trigonal ZnMg2O3(10-12) [No. 164] by r²SCAN → ionization potential 5.21 eV
orthorhombic CaCs2Te2(010) [No. 72] by r²SCAN → ionization potential 3.85 eV
cubic MgSm2Se4(100) [No. 227] by r2SCAN+rVV10 (remark: 4f levels left out) → ionization potential 5.67 eV
tetragonal TiBa2O4(001) [No. 139] by r²SCAN → ionization potential 3.37 eV
Gd2Mo3O12 [C2/c], (010) surface by r2SCAN+U+rVV10 → ionization potential 7.97 eV
10H-ZnS(11-20) by r²SCAN → ionization potential 6.35 eV [experiment: ZnS (phase not stated): ionisation energy 7.5 eV]
langbeinite-type Zr2Ba2Si3O12(110) by r²SCAN → ionization potential 6.66 eV
Rb2SnO2 [P-1], (011) surface by r2SCAN+rVV10 → ionization potential 3.10 eV
hexagonal ZnTe(11-20) [No. 186] by r2SCAN+rVV10 → ionization potential 5.42 eV [experiment: ZnTe (phase not stated): ionisation energy 5.76 eV (photothreshold)]
RbCdBr3 [Pnma], (110) surface by r²SCAN → ionization potential 6.42 eV
triclinic Bi2Na4O5(-111) [No. 2] by r²SCAN → ionization potential 4.59 eV
monoclinic Ge2Sb2Se5(001) [No. 11] by r2SCAN+rVV10 → ionization potential 5.48 eV
SrAg2Se2 [P-3m1], (10-11) surface by r²SCAN → ionization potential 4.62 eV
orthorhombic Sc2Ra2O5(010) [No. 55] by r²SCAN → ionization potential 4.10 eV
rhombohedral PbSb2Te4(0001) [No. 166] by r²SCAN → ionization potential 5.29 eV
triclinic ordered Ba0.5Ca0.5O2(110) [No. 2] by r²SCAN → ionization potential 3.97 eV
SrNb2O6 [Pbcn], (010) surface by r²SCAN → ionization potential 7.38 eV
orthorhombic Ni3As2O8(131) [No. 64] by r2SCAN+U+rVV10 → ionization potential 6.93 eV
orthorhombic NaGe3P3(010) [No. 26] by r²SCAN → ionization potential 4.76 eV
Cu2ZnGeTe4 [I-42m], (001) surface by r²SCAN → ionization potential 4.72 eV
tetragonal SnIn2Te(112) [No. 115] by r²SCAN → ionization potential 4.68 eV
trigonal Mg2CaAs2(10-11) [No. 164] by r²SCAN → ionization potential 3.99 eV
orthorhombic InYBa2Te5(010) [No. 36] by r²SCAN → ionization potential 5.07 eV
jadeite (AlNaSi2O6) [No. 15], (110) surface by r2SCAN+rVV10 → ionization potential 7.85 eV
monoclinic ZnCa2AsN(012) [No. 11] by r²SCAN → ionization potential 3.86 eV
SbAsSe3 [P21/c], (010) surface by r²SCAN → ionization potential 5.60 eV
hexagonal Nb4BaO11(11-20) [No. 182] by r²SCAN → ionization potential 6.64 eV
orthorhombic ReLi5N4(011) [No. 59] by r²SCAN → ionization potential 4.49 eV
rhombohedral BiPr3O6(0001) [No. 148] by r²SCAN (remark: 4f levels left out) → ionization potential 3.89 eV
double perovskite UMgBa2O6(110) by r²SCAN → ionization potential 5.45 eV
monoclinic Fe7Ca2O11(102) [No. 12] by r2SCAN+U+rVV10 → ionization potential 4.94 eV
orthorhombic BiSmS3(100) [No. 62] by r2SCAN+rVV10 (remark: 4f levels left out) → ionization potential 5.63 eV